DFT results

phonons alone in r2SCAN, at 300 K gives C2GeTi3 MAX phase a mean free path of conduction electrons at 300 K with the r2SCAN meta-GGA of 9.9 nm.
Meep, on r2SCAN+rVV10 predicts that NaNd3Te4 (P63/mmc, no. 194) has a wire-grid PER at 193 nm of 21.3 dB and a TM transmittance of the wire-grid polarizer at 193 nm of 29 %.
Boltzmann equation in the hybrid HSE06 gives double perovskite tricalcium tungstate a fractional contribution of the wave-like channel to κ_ph at T = 300 K (BTE, HSE06 force constants) of 28.12 %, a lattice thermal conductivity anisotropy ratio κ_max/κ_min at 300 K (BTE, HSE06) of 1.11, a HSE06 Boltzmann-transport lattice thermal conductivity κ_l along the poorest-conducting direction at 300 K of 2.20 W/(m K), a phonon ⟨Γ/ω⟩ at 300 K (HSE06, BTE) of 4.82 % and a HSE06 lattice thermal conductivity κ_lat at 300 K, averaged over x, y and z of 2.34 W/(m K).
r2SCAN gives Fe3Mn3O16P4 (10-1) (P21, no. 4) a surface formation energy of 0.66 J m⁻².
HSE06 predicts that GeO6Ti2 (Ibam, no. 72) has a theoretical energy gap of 5.67 eV.
r2SCAN gives the (100) surface of TbAsO4 (I41/amd) a surface formation energy of 0.72 J m⁻².
r2SCAN gives IrNaO6Sr3 (11-20) (R-3c, no. 167) a work function φ of 2.27 eV.
AMSET without the carriers' screening of phonons (r2SCAN's bands fitted to HSE06's, with spin-orbit coupling) gives Cl3IrTe6 (R-3c, no. 167) a fraction of hole scattering due to polar phonons in the pure crystal at 600 K of 96 %, a ratio of the maximum p-type power factor along the best axis to the worst-axis power factor at the same carrier concentration (AMSET, 600 K) of 1.3, a maximum p-type power factor along the best axis at 600 K from AMSET of 4.8 μW/(cm K²), a σ (p = 10¹⁹ cm⁻³, 600 K, AMSET) of 17 S/cm and a μ_h (p = 10¹⁹ cm⁻³, 600 K, AMSET) of 10 cm²/(V s).
HSEsol predicts that AsInO3 (Pnma, no. 62) has an average volume per atom of 12.1 Å^3/atom.
r2SCAN, without spin-orbit coupling, at 300 K predicts that Ba3Ir(CN)3 (P63/m) has a conduction-band density of states effective mass of 0.70 mₑ and a hole density-of-states effective mass of 4.95 mₑ.
r2SCAN+rVV10 predicts that CClLa2N3 (Cmmm, no. 65) has a net magnetization of 0.00 μB per atom.
Boltzmann equation in r2SCAN predicts that CdMg3O4 (Pmn21, no. 31) has a wave-like tunneling fraction of the lattice thermal conductivity at 300 K from the Boltzmann transport equation with r2SCAN of 1.40 %, a highest-to-lowest directional ratio of lattice thermal conductivity κ_l at 300 K obtained by solving the BTE with r2SCAN force constants of 1.38, a lattice thermal conductivity along the least conductive direction at 300 K (BTE, r2SCAN) of 18.24 W/(m K), an average phonon linewidth-to-frequency ratio at 300 K from the Boltzmann transport equation with r2SCAN of 0.73 % and an isotropic average of the lattice thermal conductivity tensor at 300 K (Boltzmann transport, r2SCAN meta-GGA) of 21.40 W/(m K).